DFT results

We ran PBEsol+D3(BJ) on K2GaH5 in P4/mmm and found that its electron effective mass m* is 0.39 m0.